DFT results

layered hexagonal (held flat) AlN with Ca on 16.7% of the cation sites and Si on 16.7% of the cation sites, clamped to the wurtzite phase's (0001) plane at 0% biaxial strain, one quasi-random Al32Ca8Si8N48 cell | r2SCAN meta-GGA (remark: not checked against measurements) | energy relative to the wurtzite film: 485.1 meV per formula unit
layered hexagonal (held flat) GaN with In on 16.7% of the cation sites, clamped to the wurtzite phase's (0001) plane at +2% biaxial strain, one quasi-random Ga40In8N48 cell | r²SCAN+rVV10 (remark: not checked against measurements) | energy relative to the wurtzite film: 457.1 meV per formula unit
GaN:Ca,Hf (8.33 and 8.33 cat%, respectively), layered hexagonal structure with the layers fixed flat, wz (0001) in-plane lattice, ε_∥ = +2%, 1 SQS, Ga40Ca4Hf4N48 | DFT-LDA (remark: not checked against measurements) | energy relative to the wurtzite film: 335.6 meV per formula unit
layered hexagonal phase of ZnO with a cadmium cation fraction of 8.33%, constrained to stay flat, wz (0001) in-plane lattice, ε_∥ = +1%, 1 SQS, Zn44Cd4O48 | r2SCAN meta-GGA (remark: not checked against measurements) | energy relative to the wurtzite film: 194.1 meV per formula unit
GaN:Ca,Ti (8.33 and 8.33 cat%, respectively), layered hexagonal structure with the layers fixed flat, wz (0001) in-plane lattice, ε_∥ = +2%, 1 SQS, Ga40Ca4Ti4N48 | r²SCAN+rVV10 (remark: not checked against measurements) | energy relative to the wurtzite film: 358.7 meV per formula unit
held-flat layered hexagonal Al0.75Sc0.25N with 6.25% O substituting on the anion sublattice and 2.08% charge-compensating vacancies on the cation sublattice, wz (0001) in-plane lattice, ε_∥ = -2%, 1 SQS, Al35Sc12N45O3 | r²SCAN+rVV10 (remark: not checked against measurements) | energy relative to the wurtzite film: 427.2 meV per formula unit
layered hexagonal (held flat) GaN with Mg on 16.7% of the cation sites and Ti on 16.7% of the cation sites, clamped to the wurtzite phase's (0001) plane at 0% biaxial strain, one quasi-random Ga32Mg8Ti8N48 cell | r²SCAN+rVV10 (remark: not checked against measurements) | energy relative to the wurtzite film: 373.1 meV per formula unit
layered hexagonal (held flat) Al0.67Sc0.33N with Y on 16.7% of the cation sites, clamped to the wurtzite phase's (0001) plane at -2% biaxial strain, one quasi-random Al24Sc16Y8N48 cell | r²SCAN+rVV10 (remark: not checked against measurements) | energy relative to the wurtzite film: 276.3 meV per formula unit